When a Zn atom (neighbours O at 1.93, 1.98, 2.06 and 2.13 Å; nearest metal Zn at 2.80 Å; 3.3 Å from the defect) at interstitial H (charge +1; as a hydroxyl; nearest metals In at 2.5 Å, Zn at 2.6 Å, Zn at 2.8 Å, Ga at 2.9 Å and Zn at 3.2 Å) in a-InGaZnO4 (low density, 5.53 g/cc) is calculated with HSE06 on r2SCAN geometries (remark: such values missed their lab check; a learned potential made the glass), the ⁶⁷Zn quadrupole coupling C_Q (eQV_zz/h) is 33.9 MHz and the quadrupole asymmetry parameter η is 0.57.